First-principles data

We ran r2SCAN on Ti2CSe (space group P63/mmc) and found that its modulus of elasticity in shear is 125 GPa, its E-modulus is 302 GPa, its Poisson's ratio (μ) is 0.21, its D_calc is 5.78 g/cm^3, its hydrostatic bulk modulus is 172 GPa and its universal anisotropy factor AU is 0.05. When tetragonal intermetallic Zr4FeAg (space group P4/mcc, No. 124) is calculated with r2SCAN, the modulus of elasticity in shear is 22.3 GPa, the E-modulus is 62.2 GPa, the Poisson's ratio (μ) is 0.40, the D_calc is 7.24 g/cm^3, the hydrostatic bulk modulus is 99.7 GPa and the universal anisotropy factor AU is 1.7.